First-principles data

Calculations on BiPdSbSn (Pm) (with the lattice vectors of NiSnBiSb) with PBEsol+DMFT yield a calculated band gap Eg of 0.00 eV.

With r²SCAN, we obtain for CoGeMo (Pnma) a cell volume per atom of 13.2 Å³/atom.

Calculations on C6Pb2Si3Sn (P1) with GGA-PBEsol yield a calculated band gap Eg of 0.00 eV.

With SevenNet-l3i5 (machine-learned potential), we obtain for FSiSr (R-3m) a cell volume per atom of 20.0 Å³/atom.

With HSE, we obtain for AlIr6Zn5 (Immm) (uniaxial [100] strain of -2%) a cell volume per atom of 13.4 Å³/atom.

With BEEF-vdW, we obtain for PdZn7 (Fm-3m) an average DOS within approximately ±0.2 eV of the Fermi level of 0.313 states/eV per atom.

With HSE06+D3(BJ), we obtain for Hf3S5Se5Ti2 (Cm) a calculated band gap Eg of 0.69 eV.

Calculations on CsKSe4Tl2 (I4) with r²SCAN yield a cell volume per atom of 32.4 Å³/atom.

With GGA-PBEsol, we obtain for AgAlCuMn (F-43m) (+2% isotropic strain within the (001) plane) a magnetic moment per atom of 0.90 μB per atom.

Calculations on HfSSe2TaTe (Pm) (biaxially strained by +2.4% in the (001) plane, cell otherwise fixed) with HSE yield a calculated band gap Eg of 0.00 eV.

Calculations on Cl4O2PuRb2 (C2/m) with mBEEF yield a magnetic moment per atom of 0.22 μB per atom.

Calculations on BAl2P2As (P3m1) with PET-MAD-S 1.6 (machine-learned potential) yield a cell volume per atom of 18.4 Å³/atom.

With r²SCAN-L, we obtain for SeS (C2) a calculated minimum direct energy gap of 1.724 eV.

With r²SCAN, we obtain for InSnTi4 (P-6m2) a crystal density of 6.429 g cm⁻³, a mean distance to the closest neighbouring atom of 2.756 Å, a lattice parameter a of 4.730 Å, a lattice parameter c of 5.665 Å and an average In-site bond length (11 nearest neighbors) of 2.941 Å.

With MACE-MPA-0 (machine-learned potential), we obtain for Cu4Hf3Ta (P4/mmm) (remark: without LO-TO splitting) a maximum zone-center phonon frequency (no LO-TO splitting) of 138 cm^-1.

Calculations on AuF6GaK2 (C2/m) with HSE yield a calculated minimum direct energy gap of 4.964 eV.